DFT results

[r²SCAN + Landauer transport] cobalt-containing Σ = 3 (112)[1-10] symmetrical tilt boundary in face-centred cubic Cu, taking the place of copper atoms, 6.39 solute atoms per square nanometre (remark: this method missed its lab check on pure metals' clean boundaries; the solute hardly binds there; the solute's site lies off the boundary plane; the functionals differ widely on the added resistance; what a magnetic solute adds depends strongly on the functional; may not be converged): solute-induced increase in specific grain boundary resistance = 0.118 fΩ m², resistance–area product (RA) = 0.223 fΩ m², mean reflection coefficient for electrons = 20.1 %, Landauer G/A = 0.9012 ×10¹⁵ S/m²